DFT results

formula & space group & method & surface energy [J/m²] \\
\hline
ScIr$_{2}$B$_{2}$(001) & I4/mmm & DFT-r2SCAN & 1.97 \\